DFT results

V5Al2C3 [R-3m]
functional: r2SCAN
upper limit of the phonon spectrum: 745 cm-1
first moment of the normalized phonon density of states: 395 cm-1
Debye temp. (from avg. phonon frequency): 757 K
largest gap in the phonon spectrum: 214 cm-1
vibrational energy at 0 K: 73.4 meV per atom
isochoric specific heat capacity (298 K): 0.532 J/(g K)

α-beryllium dichloride [No. 72]
functional: r2SCAN+rVV10
upper limit of the phonon spectrum: 709 cm-1
first moment of the normalized phonon density of states: 294 cm-1
Debye temp. (from avg. phonon frequency): 564 K
largest gap in the phonon spectrum: 85 cm-1
vibrational energy at 0 K: 54.7 meV per atom
isochoric specific heat capacity (298 K): 0.763 J/(g K)

PbMgF6 [No. 148]
functional: r2SCAN
upper limit of the phonon spectrum: 607 cm-1
highest long-wavelength LO phonon frequency ωLO: 607 cm-1
first moment of the normalized phonon density of states: 275 cm-1
Debye temp. (from avg. phonon frequency): 528 K
largest gap in the phonon spectrum: 71 cm-1
vibrational energy at 0 K: 51.2 meV per atom

BaAgBiSe3 [No. 11]
functional: r2SCAN+rVV10
upper limit of the phonon spectrum: 181 cm-1
highest long-wavelength LO phonon frequency ωLO: 181 cm-1
first moment of the normalized phonon density of states: 99 cm-1
Debye temp. (from avg. phonon frequency): 191 K
largest gap in the phonon spectrum: 0 cm-1
vibrational energy at 0 K: 18.5 meV per atom

GdOCl [P4/nmm]
functional: r2SCAN
upper limit of the phonon spectrum: 586 cm-1
highest long-wavelength LO phonon frequency ωLO: 557 cm-1
first moment of the normalized phonon density of states: 241 cm-1
Debye temp. (from avg. phonon frequency): 461 K
largest gap in the phonon spectrum: 93 cm-1
vibrational energy at 0 K: 44.7 meV per atom

gudmundite (FeSbS)
functional: r2SCAN
upper limit of the phonon spectrum: 443 cm-1
highest long-wavelength LO phonon frequency ωLO: 443 cm-1
first moment of the normalized phonon density of states: 248 cm-1
Debye temp. (from avg. phonon frequency): 476 K
largest gap in the phonon spectrum: 17 cm-1
vibrational energy at 0 K: 46.2 meV per atom

Sr2CuRhO5 [No. 36]
functional: r2SCAN
remark: may be too low, without LO-TO splitting
upper limit of the phonon spectrum: 708 cm-1

Sr2CaBi2 [No. 164]
functional: r2SCAN+rVV10
upper limit of the phonon spectrum: 169 cm-1
highest long-wavelength LO phonon frequency ωLO: 153 cm-1
first moment of the normalized phonon density of states: 93 cm-1
Debye temp. (from avg. phonon frequency): 178 K
largest gap in the phonon spectrum: 0 cm-1
vibrational energy at 0 K: 17.3 meV per atom

MgZnZrO4 [No. 74]
functional: r2SCAN
upper limit of the phonon spectrum: 708 cm-1
highest long-wavelength LO phonon frequency ωLO: 708 cm-1
first moment of the normalized phonon density of states: 353 cm-1
Debye temp. (from avg. phonon frequency): 678 K
largest gap in the phonon spectrum: 22 cm-1
vibrational energy at 0 K: 65.7 meV per atom

BaCoNb2O8 [No. 2]
functional: r2SCAN+U
upper limit of the phonon spectrum: 899 cm-1
highest long-wavelength LO phonon frequency ωLO: 893 cm-1
first moment of the normalized phonon density of states: 370 cm-1
Debye temp. (from avg. phonon frequency): 709 K
largest gap in the phonon spectrum: 47 cm-1
vibrational energy at 0 K: 68.8 meV per atom

VP2O7 [P21]
functional: r2SCAN+U
upper limit of the phonon spectrum: 1261 cm-1
highest long-wavelength LO phonon frequency ωLO: 1261 cm-1
first moment of the normalized phonon density of states: 528 cm-1
Debye temp. (from avg. phonon frequency): 1012 K
largest gap in the phonon spectrum: 126 cm-1
vibrational energy at 0 K: 98.1 meV per atom

Lu2WO6 [No. 13]
functional: r2SCAN
upper limit of the phonon spectrum: 862 cm-1
highest long-wavelength LO phonon frequency ωLO: 862 cm-1
first moment of the normalized phonon density of states: 361 cm-1
Debye temp. (from avg. phonon frequency): 692 K
largest gap in the phonon spectrum: 19 cm-1
vibrational energy at 0 K: 67.1 meV per atom

Cu3AsS4 [Pmn21]
functional: r2SCAN
remark: may be too low, without LO-TO splitting
upper limit of the phonon spectrum: 361 cm-1

BaSe2S [No. 113]
functional: r2SCAN+rVV10
upper limit of the phonon spectrum: 366 cm-1
highest long-wavelength LO phonon frequency ωLO: 365 cm-1
first moment of the normalized phonon density of states: 141 cm-1
Debye temp. (from avg. phonon frequency): 270 K
largest gap in the phonon spectrum: 177 cm-1
vibrational energy at 0 K: 26.2 meV per atom

LiMnO(AsO4) [No. 2]
functional: r2SCAN+U
upper limit of the phonon spectrum: 908 cm-1
first moment of the normalized phonon density of states: 422 cm-1
Debye temp. (from avg. phonon frequency): 810 K
largest gap in the phonon spectrum: 10 cm-1
vibrational energy at 0 K: 78.5 meV per atom
isochoric specific heat capacity (298 K): 0.651 J/(g K)

AuScS2 [No. 166]
functional: r2SCAN
upper limit of the phonon spectrum: 429 cm-1
highest long-wavelength LO phonon frequency ωLO: 424 cm-1
first moment of the normalized phonon density of states: 202 cm-1
Debye temp. (from avg. phonon frequency): 387 K
largest gap in the phonon spectrum: 27 cm-1
vibrational energy at 0 K: 37.5 meV per atom

MgZnSn2As4 [No. 82]
functional: r2SCAN+rVV10
upper limit of the phonon spectrum: 319 cm-1
highest long-wavelength LO phonon frequency ωLO: 319 cm-1
first moment of the normalized phonon density of states: 167 cm-1
Debye temp. (from avg. phonon frequency): 320 K
largest gap in the phonon spectrum: 52 cm-1
vibrational energy at 0 K: 31.0 meV per atom

U2RhC2 [No. 139]
functional: r2SCAN
upper limit of the phonon spectrum: 598 cm-1
first moment of the normalized phonon density of states: 240 cm-1
Debye temp. (from avg. phonon frequency): 461 K
largest gap in the phonon spectrum: 172 cm-1
vibrational energy at 0 K: 44.7 meV per atom
isochoric specific heat capacity (298 K): 0.179 J/(g K)

C14 MgZn2
functional: r2SCAN
upper limit of the phonon spectrum: 269 cm-1
first moment of the normalized phonon density of states: 157 cm-1
Debye temp. (from avg. phonon frequency): 300 K
largest gap in the phonon spectrum: 0 cm-1
vibrational energy at 0 K: 29.1 meV per atom
isochoric specific heat capacity (298 K): 0.458 J/(g K)

CCPSe [No. 5]
functional: r2SCAN+rVV10
remark: At 298 K the displacement of Cu is too large for harmonic theory to hold
upper limit of the phonon spectrum: 492 cm-1
first moment of the normalized phonon density of states: 184 cm-1
Debye temp. (from avg. phonon frequency): 353 K
largest gap in the phonon spectrum: 127 cm-1
vibrational energy at 0 K: 34.3 meV per atom
isochoric specific heat capacity (298 K): 0.350 J/(g K)

TlCu2O2(SeO4)2 [C2/m]
functional: r2SCAN
remark: has imaginary modes; may be too low, without LO-TO splitting
upper limit of the phonon spectrum: 949 cm-1

L10 NiCu [No. 123]
functional: r2SCAN
upper limit of the phonon spectrum: 293 cm-1
first moment of the normalized phonon density of states: 193 cm-1
Debye temp. (from avg. phonon frequency): 370 K
largest gap in the phonon spectrum: 0 cm-1
vibrational energy at 0 K: 35.9 meV per atom
isochoric specific heat capacity (298 K): 0.378 J/(g K)

CdInSbTe [No. 160]
functional: r2SCAN+rVV10
upper limit of the phonon spectrum: 191 cm-1
highest long-wavelength LO phonon frequency ωLO: 191 cm-1
first moment of the normalized phonon density of states: 109 cm-1
Debye temp. (from avg. phonon frequency): 209 K
largest gap in the phonon spectrum: 0 cm-1
vibrational energy at 0 K: 20.3 meV per atom

tetragonal spinel cadmium manganite
functional: r2SCAN+U
upper limit of the phonon spectrum: 677 cm-1
highest long-wavelength LO phonon frequency ωLO: 669 cm-1
first moment of the normalized phonon density of states: 345 cm-1
Debye temp. (from avg. phonon frequency): 662 K
largest gap in the phonon spectrum: 0 cm-1
vibrational energy at 0 K: 64.1 meV per atom